Computed values

TASK on r²SCAN geometries predicts that monoclinic Ga$_{2}$O$_{3}$ (β phase, C2/m) with a substitutional Ti density of 6.3×10²⁰/cm³ (1.67% of the Ga lattice sites) (neutral dopant in a periodic supercell, site coordinated by 6 O, undoped r2SCAN lattice parameters, without SOC) (remark: not checked against measurements) has a mean energy of the lowest Ti d resonance in the minority spin channel of the conduction band relative to the VBM of 6.04 eV, an E$_{min}$(Ti d, minority spin, CB) − E$_{VBM}$ of 5.93 eV, a top of the lowest titanium d level, minority spin, in the conduction band, above the valence band edge of 6.21 eV, an occupancy of the lowest-energy minority-spin Ti d-like state in the CB of 0.0 % and a Ti-projected weight of the lowest spin-minority Ti d state in the conduction band of 75 %.

DFT (r2SCAN) predicts that α-Ga$_{2}$O$_{3}$ (R-3c) with Ti at 6.25% of the Ga positions and a dopant density of 2.6 × 10²¹ /cm³ (periodic charge-neutral dopants, lattice of the undoped crystal from r2SCAN, site point group 1, no spin-orbit coupling) (remark: not checked against measurements; another form is close in energy, and other methods may prefer it) has a mean energy of the lowest Ti d resonance in the minority spin channel of the conduction band relative to the VBM of 5.38 eV, an E$_{min}$(Ti d, minority spin, CB) − E$_{VBM}$ of 5.29 eV, a top of the lowest titanium d level, minority spin, in the conduction band, above the valence band edge of 5.67 eV, an occupancy of the lowest-energy minority-spin Ti d-like state in the CB of 0.0 % and a Ti-projected weight of the lowest spin-minority Ti d state in the conduction band of 82 %.